- NaCuCd4In2S8 [Amm2]: DFT-PBEsol theoretical density 4.411 g cm⁻³, nearest-neighbor distance averaged over all atoms 2.437 Å, lattice parameter a 8.218 Å, b lattice parameter 8.187 Å, unit cell dimension c 11.44 Å, average distance between Na and its 4 nearest neighbours 2.611 Å
- Ta5NbS8 [Pm]: DFT-r2SCAN theoretical density 7.718 g cm⁻³, nearest-neighbor distance averaged over all atoms 2.477 Å, lattice parameter a 9.648 Å, b lattice parameter 3.342 Å, unit cell dimension c 9.659 Å, angle β between the conventional lattice vectors a and c 120.0 degrees
- HfZrSn2Se8 [P-1]: r2SCAN+D3(BJ) theoretical density 5.979 g cm⁻³, nearest-neighbor distance averaged over all atoms 2.680 Å, lattice parameter a 6.621 Å, b lattice parameter 7.567 Å, unit cell dimension c 7.664 Å, average distance between Hf and its 6 nearest neighbours 2.683 Å
- In3AlGa3P2As5 [Cm]: DFT-HSE06 theoretical density 4.939 g cm⁻³, nearest-neighbor distance averaged over all atoms 2.455 Å, lattice parameter a 17.91 Å, b lattice parameter 4.101 Å, unit cell dimension c 10.05 Å, angle β between the conventional lattice vectors a and c 112.1 degrees
- Ti2SiGe3 [Pm]: DFT-r2SCAN theoretical density 6.062 g cm⁻³, nearest-neighbor distance averaged over all atoms 2.582 Å, average distance between Si and its 8 nearest neighbours 2.641 Å, average distance between Ge and its 8 nearest neighbours 2.688 Å
- K2ICl [P4/mmm]: DFT-PBEsol theoretical density 2.651 g cm⁻³, nearest-neighbor distance averaged over all atoms 3.352 Å, average distance between Cl and its 6 nearest neighbours 3.352 Å, average distance between I and its 6 nearest neighbours 3.352 Å
- AgAu3Al4O8 [Imm2]: DFT-r2SCAN theoretical density 8.742 g cm⁻³, nearest-neighbor distance averaged over all atoms 1.961 Å, lattice parameter a 2.895 Å, b lattice parameter 24.48 Å, unit cell dimension c 5.011 Å, average distance between Ag and its 2 nearest neighbours 2.140 Å
- Cs2PbGeSb2 [Cm]: DFT-HSE06 theoretical density 5.461 g cm⁻³, nearest-neighbor distance averaged over all atoms 3.131 Å, lattice parameter a 29.14 Å, b lattice parameter 4.439 Å, unit cell dimension c 7.683 Å, angle β between the conventional lattice vectors a and c 105.0 degrees
- Cs6TeSO8F2 [F-43m]: DFT-HSE06 theoretical density 4.097 g cm⁻³, nearest-neighbor distance averaged over all atoms 2.261 Å, lattice parameter a 12.21 Å, average distance between Te and its 4 nearest neighbours 1.809 Å, average distance between S and its 4 nearest neighbours 1.478 Å
- Sc3AgAu2Al3 [P31c]: DFT-r2SCAN theoretical density 7.178 g cm⁻³, nearest-neighbor distance averaged over all atoms 2.723 Å, lattice parameter a 7.334 Å, unit cell dimension c 7.129 Å, average distance between Au and its 9 nearest neighbours 2.777 Å, average distance between Ag and its 9 nearest neighbours 2.830 Å
- Ho2Fe6BC3 [P-6m2]: DFT-PBEsol theoretical density 9.844 g cm⁻³, nearest-neighbor distance averaged over all atoms 2.102 Å, lattice parameter a 5.027 Å, unit cell dimension c 5.487 Å, average distance between B and its 6 nearest neighbours 2.035 Å, average distance between C and its 6 nearest neighbours 1.984 Å
- Hf5ZrCo2 [Cm]: DFT-r2SCAN theoretical density 11.91 g cm⁻³, nearest-neighbor distance averaged over all atoms 2.557 Å, lattice parameter a 10.77 Å, b lattice parameter 3.211 Å, unit cell dimension c 8.885 Å, angle β between the conventional lattice vectors a and c 90.38 degrees
- Ba4LiAg3Cu4As8 [I-42m]: DFT-r2SCAN theoretical density 6.753 g cm⁻³, nearest-neighbor distance averaged over all atoms 2.736 Å, lattice parameter a 6.377 Å, unit cell dimension c 20.96 Å, average distance between Ag and its 4 nearest neighbours 2.746 Å, average distance between Li and its 4 nearest neighbours 2.712 Å
- Zr4Fe2As3 [Amm2]: DFT-r2SCAN theoretical density 7.468 g cm⁻³, nearest-neighbor distance averaged over all atoms 2.617 Å, lattice parameter a 3.659 Å, b lattice parameter 12.14 Å, unit cell dimension c 7.020 Å, average distance between Zr and its 11 nearest neighbours 2.950 Å
- Pd6MgIn [Cmmm]: DFT-r2SCAN theoretical density 10.28 g cm⁻³, nearest-neighbor distance averaged over all atoms 2.780 Å, lattice parameter a 5.731 Å, b lattice parameter 7.633 Å, unit cell dimension c 5.741 Å, average distance between In and its 12 nearest neighbours 2.819 Å
- In2BiSb3 [P-6m2]: DFT-r2SCAN theoretical density 7.728 g cm⁻³, nearest-neighbor distance averaged over all atoms 3.148 Å, average distance between Bi and its 11 nearest neighbours 3.431 Å, average distance between Sb and its 11 nearest neighbours 3.426 Å
- La4Cu4As3P [Imm2]: DFT-r2SCAN theoretical density 6.990 g cm⁻³, nearest-neighbor distance averaged over all atoms 2.626 Å, lattice parameter a 4.117 Å, b lattice parameter 17.22 Å, unit cell dimension c 7.140 Å, average distance between P and its 3 nearest neighbours 2.326 Å
- Ru4Ir3RhCo2 [C2]: DFT-PBEsol theoretical density 15.37 g cm⁻³, nearest-neighbor distance averaged over all atoms 2.533 Å, lattice parameter a 4.569 Å, b lattice parameter 13.15 Å, unit cell dimension c 4.569 Å, angle β between the conventional lattice vectors a and c 109.0 degrees
- KAgO2 [P2/m]: DFT-r2SCAN theoretical density 4.742 g cm⁻³, nearest-neighbor distance averaged over all atoms 2.212 Å, average distance between K and its 10 nearest neighbours 2.854 Å
- Zr5Al3 [Fmmm]: DFT-r2SCAN theoretical density 5.506 g cm⁻³, nearest-neighbor distance averaged over all atoms 2.979 Å, lattice parameter a 6.336 Å, b lattice parameter 8.013 Å, unit cell dimension c 12.76 Å, average distance between Zr and its 12 nearest neighbours 3.068 Å; vs experiment: Zr5Al3 (phase not stated): density = 5.392 g/cm³ (X-ray density)
- Sc5InSb2Te4 [P1]: DFT-r2SCAN theoretical density 5.611 g cm⁻³, nearest-neighbor distance averaged over all atoms 2.942 Å, lattice parameter a 7.340 Å, b lattice parameter 7.344 Å, unit cell dimension c 7.350 Å, average distance between Sc and its 6 nearest neighbours 2.982 Å
- Cu2ZnAlGa [Fmm2]: DFT-r2SCAN theoretical density 6.663 g cm⁻³, nearest-neighbor distance averaged over all atoms 2.471 Å, lattice parameter a 8.155 Å, b lattice parameter 8.191 Å, unit cell dimension c 17.26 Å, average distance between Al and its 10 nearest neighbours 2.690 Å
- Mn4Al4SiGe3 [I4mm]: DFT-PBEsol theoretical density 5.597 g cm⁻³, nearest-neighbor distance averaged over all atoms 2.468 Å, lattice parameter a 5.427 Å, unit cell dimension c 11.56 Å, average distance between Ge and its 9 nearest neighbours 2.591 Å, average distance between Si and its 9 nearest neighbours 2.568 Å
- Mg2Au3Ag3Hg [Cm]: DFT-PBEsol theoretical density 12.40 g cm⁻³, nearest-neighbor distance averaged over all atoms 2.828 Å, lattice parameter a 9.420 Å, b lattice parameter 4.029 Å, unit cell dimension c 8.812 Å, angle β between the conventional lattice vectors a and c 111.2 degrees
- Cu3Ga3S4O2 [P-1]: DFT-PBEsol theoretical density 4.899 g cm⁻³, nearest-neighbor distance averaged over all atoms 2.009 Å, lattice parameter a 5.733 Å, b lattice parameter 5.849 Å, unit cell dimension c 6.746 Å, average distance between O and its 4 nearest neighbours 2.018 Å
- Zr3HfTi2GeSi2 [Amm2]: DFT-r2SCAN theoretical density 6.805 g cm⁻³, nearest-neighbor distance averaged over all atoms 2.694 Å, lattice parameter a 3.718 Å, b lattice parameter 12.34 Å, unit cell dimension c 7.197 Å, average distance between Ti and its 12 nearest neighbours 2.963 Å
- Lu3NiGa2InGe2 [Amm2]: DFT-r2SCAN theoretical density 9.520 g cm⁻³, nearest-neighbor distance averaged over all atoms 2.681 Å, lattice parameter a 4.096 Å, b lattice parameter 12.16 Å, unit cell dimension c 6.885 Å, average distance between Ge and its 12 nearest neighbours 2.965 Å
- Nb2NiPtSi4 [P-4m2]: DFT-r2SCAN theoretical density 7.921 g cm⁻³, nearest-neighbor distance averaged over all atoms 2.513 Å, average distance between Ni and its 8 nearest neighbours 2.482 Å, average distance between Pt and its 8 nearest neighbours 2.482 Å
- BaSr3S2H4 [Cm]: DFT-r2SCAN theoretical density 3.479 g cm⁻³, nearest-neighbor distance averaged over all atoms 2.647 Å, lattice parameter a 15.86 Å, b lattice parameter 4.285 Å, unit cell dimension c 7.436 Å, angle β between the conventional lattice vectors a and c 117.8 degrees
- CaAlGaB2O7 [R3c]: DFT-r2SCAN theoretical density 2.784 g cm⁻³, nearest-neighbor distance averaged over all atoms 1.538 Å, lattice parameter a 4.858 Å, unit cell dimension c 47.36 Å, average distance between Al and its 4 nearest neighbours 1.753 Å, average distance between Ga and its 4 nearest neighbours 1.838 Å
- Fe13SnGe2 [P4/mmm]: DFT-r2SCAN theoretical density 8.255 g cm⁻³, nearest-neighbor distance averaged over all atoms 2.490 Å, lattice parameter a 5.846 Å, unit cell dimension c 5.826 Å, average distance between Ge and its 8 nearest neighbours 2.528 Å, average distance between Sn and its 8 nearest neighbours 2.609 Å
- La2TiMn3B4 [C222]: DFT-PBEsol theoretical density 6.337 g cm⁻³, nearest-neighbor distance averaged over all atoms 2.222 Å, lattice parameter a 5.017 Å, b lattice parameter 11.09 Å, unit cell dimension c 5.027 Å, average distance between Mn and its 4 nearest neighbours 2.070 Å